{"formula": "W2Al", "sg": "I4/mmm", "xc": "r2SCAN", "volume per atom [A^3/atom]": 15.5}
{"formula": "NaGeSb", "sg": "P6_3mc, no. 186", "case": "biaxial ε∥ = +2%, (0001) plane", "xc": "optB88-vdW", "volume per atom [A^3/atom]": 28.8}
{"formula": "Ba2AuP", "sg": "Fm-3m", "xc": "PET-MAD-S 1.6 (machine-learned potential)", "bulk modulus B0 [GPa]": 42}
{"formula": "SnCSi6", "sg": "Cm, no. 8", "xc": "optB86b-vdW", "electronic density of states near the Fermi level (within about 0.4 eV) [states/eV per atom]": 0.155}
{"formula": "Ca2InSn", "sg": "P4/mmm, no. 123", "xc": "PBEsol", "electronic density of states near the Fermi level (within about 0.2 eV) [states/eV per atom]": 0.367, "arithmetic mean of the Voigt and Reuss shear moduli [GPa]": 26.18, "VRH Young's modulus [GPa]": 64.33, "C11 [GPa]": 67.83, "C12 [GPa]": 8.82, "C13 [GPa]": 35.66}
{"formula": "ScBr2I", "sg": "Cmcm", "xc": "r2SCAN", "remark": "without LO-TO splitting", "highest Γ-point phonon frequency [1/cm]": 281}
{"formula": "Hf5S3Se5Te2", "sg": "P3m1", "case": "+3% biaxial strain in the (0001) plane", "xc": "r²SCAN+D3(BJ)", "lowest Γ-point phonon frequency excluding acoustic modes (imaginary reported as negative) [1/cm]": 11.56}
{"formula": "TaCoRh", "sg": "C2/m, no. 12", "case": "biaxial ε∥ = -1%, (001) plane", "xc": "r2SCAN", "longest Rh–X distance (X = first-shell neighbor) [angstrom]": 2.766, "strain along the (001) plane normal [%]": 0.897}
{"formula": "TiNbC", "sg": "R-3m, no. 166", "xc": "SG4", "theoretical energy band gap [eV]": 0.00}
{"formula": "YCu4Al2", "sg": "I4/mmm, no. 139", "xc": "HSE03", "electronic density of states near the Fermi level (within about 0.2 eV) [states/eV per atom]": 0.292}
{"formula": "YLu3O8", "sg": "Cm, no. 8", "xc": "MACE-MPA-0 (machine-learned potential)", "aggregate shear-wave velocity VS [km s⁻¹]": 2.792, "Debye temperature from elastic wave velocities [K]": 401.7}
{"formula": "CaScTeSe", "sg": "R3m, no. 160", "xc": "TPSS", "remark": "doubtful: it includes the strain energy of another functional's geometry", "E_f [eV/atom]": -1.66}
{"formula": "Hf2AuC", "sg": "R3m, no. 160", "xc": "HSE12s", "theoretical energy band gap [eV]": 0.00}
{"formula": "Nb3Mo4", "sg": "R-3m, no. 166", "xc": "PET-OMAD-S (machine-learned potential)", "E_f [eV/atom]": -0.12}
{"formula": "WMoRhRu", "sg": "Pmmm, no. 47", "xc": "HSE06", "aggregate shear-wave velocity VS [km s⁻¹]": 3.478, "Debye temperature from elastic wave velocities [K]": 474.4}
{"formula": "Ti2PtRhCu2Al2", "sg": "P-4m2, no. 115", "xc": "r2SCAN", "volume per atom [A^3/atom]": 14.0}
{"formula": "MnRhPtGa", "sg": "F-43m", "xc": "rSCAN", "remark": "doubtful: it includes the strain energy of another functional's geometry", "E_f [eV/atom]": -0.71}
{"formula": "Ni2InF8", "sg": "C2/m", "xc": "HSE06", "remark": "not the ground state; doubtful: it includes the strain energy of another functional's geometry", "E_f [eV/atom]": -2.21}
{"formula": "Ga2Se2S", "sg": "Cm, no. 8", "xc": "PET-MAD-S 1.6 (machine-learned potential)", "E_f [eV/atom]": -0.73}
{"formula": "CuAlO2 (copper aluminum dioxide)", "sg": "I-42d, no. 122", "xc": "LDA", "theoretical energy band gap [eV]": 0.00}
{"formula": "HfTi2C3", "sg": "P3m1, no. 156", "xc": "MS0", "volume per atom [A^3/atom]": 14.1}
{"formula": "AgAl4Si", "sg": "I4_1/amd, no. 141", "xc": "PBEsol", "volume per atom [A^3/atom]": 18.2}
{"formula": "BaPt2Zn2", "sg": "I4/mmm, no. 139", "case": "pressure: 2 GPa", "xc": "r2SCAN", "electronic density of states near the Fermi level (within about 0.2 eV) [states/eV per atom]": 0.341}
{"formula": "In2GaAlP4", "sg": "P3m1, no. 156", "case": "pressure: 4 GPa", "xc": "GFN1-xTB (tight binding)", "lowest Γ-point phonon frequency excluding acoustic modes (imaginary reported as negative) [1/cm]": 33.62}
{"formula": "Sr4SnGeO8", "sg": "C2/m, no. 12", "xc": "PBEsol", "E_f [eV/atom]": -2.51}
{"formula": "In3AsS3", "sg": "Cm", "xc": "MACE-MPA-0+D3(BJ) (machine-learned potential)", "bulk modulus B0 [GPa]": 33}
{"formula": "Ge5Si2C", "sg": "Cmm2, no. 35", "xc": "PET-OMat-S (machine-learned potential)", "remark": "without LO-TO splitting", "highest Γ-point phonon frequency [1/cm]": 573}
{"formula": "Ti2Si3C5", "sg": "R3m, no. 160", "xc": "PBEsol+DMFT", "largest paramagnetic-state d-shell local moment at long times [μB]": 0.031, "maximum equal-time d-shell moment [μB]": 1.476}
{"formula": "V3Cu2", "sg": "I4/mmm", "xc": "AM05", "electronic density of states near the Fermi level (within about 0.2 eV) [states/eV per atom]": 0.730}
{"formula": "rutile germanium(IV) oxide", "sg": "P4_2/mnm, no. 136", "case": "uniaxial strain ∥ [110]: +0.8%", "xc": "PET-OMAD-S+D3(BJ) (machine-learned potential)", "energy difference ΔE with respect to the unstrained lattice [meV atom⁻¹]": 0.787, "longitudinal stress in uniaxial tension (+) or compression (−) [GPa]": 3.356}
{"formula": "Ag2MgGeSe2Te2", "sg": "C2", "xc": "HISS", "volume per atom [A^3/atom]": 28.7}
{"formula": "V8Pd", "sg": "I4/mmm, no. 139", "xc": "LDA", "electronic density of states near the Fermi level (within about 0.2 eV) [states/eV per atom]": 0.994}